K2NaGaI4 [P2/m, No. 10]; DSH; computed widest band gap in the vicinity of the Fermi level 4.858 eV; computed energy gap between occupied and unoccupied states 4.858 eV
HgCrF6 [R-3, No. 148], Cd-for-Hg substitution (Cd(Hg)), substituted fraction x = 1/4; r2SCAN+rVV10 (remark: doubtful: the run may have ended in a false, metastable or unconverged electronic or spin state); maximum local spin moment 1.855 μ_B